Calculated properties

[r2SCAN] Ni2Zr2Si3 [Cmcm, No. 63]: incompressibility = 172 GPa
[r2SCAN] Ir4La8Ca(100) surface [C2/m, No. 12]: surface formation energy = 0.6 J/m2
[r2SCAN] Zr3Hf2N4(101) surface [C2/m, No. 12]: surface formation energy = 1.6 J/m2
[r2SCAN] Fe3Ni2 [I4/mmm]: incompressibility = 182 GPa; vs lab value: Fe0.60Ni0.40 (alloy, Fm-3m): bulk modulus 129 GPa (paramagnetic-state modulus)